Q: What does HSE06 ΔSCF on r2SCAN geometries give for N_O-Ta_Hf in ordered Hf0.5Zr0.5O2 in Pc (polar orthorhombic phase, Hf and Zr in alternate (001) planes, charge -2, on the O site with 2 Hf at 2.13 to 2.25 Å and 2 Zr at 2.13 to 2.26 Å, atom: O with 1 Hf at 2.04 Å, 1 Ta at 2.12 Å, 2 Zr at 2.16 to 2.62 Å, 2 O at 2.49 to 2.56 Å and 1 N at 2.63 Å, 2.1 Å from the defect) (remark: such values missed their lab check)?
A: The ΔEB(O 1s) relative to the same site in the perfect lattice is -0.21 eV and the ΔEB(O 1s) relative to the perfect-crystal O site average is -0.45 eV.

Task: estimate the DD-r2SCAN result for C on O's site next to La on Hf's site in monoclinic HfO2 in P21/c (in its lowest form at each charge) (remark: not checked against measurements).
Answer: (0/−1) acceptor level above the valence band 3.74 eV, dε(0/-1)/dP, referenced to the VBM -4 meV/GPa and d(EC − ET)/dp, 0/-1 level 11 meV/GPa

Task: estimate the ωB97M-V on a saddle from the learned potential OrbMol-v2 result for the gas-phase oxidative addition CoCl2 + CH3OH → CoH(CH3O)Cl2 (remark: not checked against measurements; DFT didn't confirm this saddle).
Answer: transition-state electronic energy relative to the separated reactants (quartet path) 243.1 kJ/mol

Q: What does rev-vdW-DF2 give for the CHCHC* → CHC* + CH* step on Al-terminated D0₂₃ ZrAl3(110) (remark: this method missed its lab check)?
A: The activation energy from the adsorbed reactant is 1.36 eV.

Task: estimate the LC-ωPBE-D3(BJ)/SMD//B3LYP-D4 result for the oxidation of the Si-Si bond in the SiH(OSiH3)(SiH3)-SiH3 cluster (a model for the native oxide of silicon) by H2O2 in the presence of HCl in aqueous medium (3 extra explicit H2O, preassociated etchant at 1 mol/L, concerted oxidation) (remark: this method missed its lab check).
Answer: activation free energy at 25 °C (largest rise from the reactants or any earlier minimum) 129.1 kJ/mol and common logarithm of the transition-state theory (TST) rate per bond per second with 1 molar pre-associated etchant at 25 °C -9.8

Q: What does DFT-HSE06 give for Fe_Ga-Li_Ga in hexagonal GaN (charge -2, spin 5/2, about Cs symmetry, nucleus: Ga with 4 N at 1.88 to 1.99 Å, 3.14 Å from the atom with the most spin, mean of 2 alike)?
A: The ⁶⁹Ga nuclear quadrupole coupling eQV_zz/h is -19.0 MHz, the asymmetry of the EFG tensor is 0.43, the site spin magnetisation (Voronoi-cell integration) is 0.017 electrons, the Ns↑ − Ns↓ in the atom's PAW sphere is 0.004 electrons, the PAW-sphere p spin population of the atom is 0.008 electrons and the atomic d spin population ρd (PAW sphere) is 0.007 electrons.

Q: What does DFT-PBEsol give for the band of the Si-Cl stretch of Cl bonded to Si (one mode per cell) at the reacting site before the step Cl* + H* → HCl(g) (at neighbouring atoms of two dimers in one row (Si-Cl and Ge-H)) on otherwise bare Si(001)-2×1 (cell covering 2.4 square nanometres) (remark: not checked against measurements)?
A: The IIR per cell (E ⊥ surface) is 24 km/mol.

Q: What does transition-state theory with Eckart tunneling on ωB97M-V//ωB97X-D3(BJ) give for the gas-phase proton-transfer ligand exchange between WO2Cl2 and CH3CH(CH3)OH forming WO2(CH3CH(CH3)O)Cl + HCl (remark: this method missed its lab check on rates)?
A: The log10 k at 100 °C (high-pressure limit, k in cm³ molecule⁻¹ s⁻¹) is -17.0, the log10 k at 200 °C (high-pressure limit, k in cm³ molecule⁻¹ s⁻¹) is -16.8, the log10 k at 300 °C (high-pressure limit, k in cm³ molecule⁻¹ s⁻¹) is -16.5 and the log10 k at 400 °C (high-pressure limit, k in cm³ molecule⁻¹ s⁻¹) is -16.3.